Computed values

## Hf3C2N in Immm, neutral nitrogen vacancy, relative to the pure elements, supercell of 30 atoms
DFT-PBEsol results
energy of formation: 3.69 eV

## Zn3SeTe2 in P3m1, (11-20) surface, 4.2 Å film
DFT-PBEsol results
surface energy: 0.27 J m⁻²